Calculated properties

[PBE+D3(BJ)] LaC₂, (001) slab, about 13 Å thick: DOS within ~0.2 eV of EF = 0.319 states/eV per atom
[DFT-PBEsol] AgCd, (112̄0) slab, about 8 Å thick, with Cu for the outermost Ag (remark: doubtful): DOS within ~0.2 eV of EF = 0.408 states/eV per atom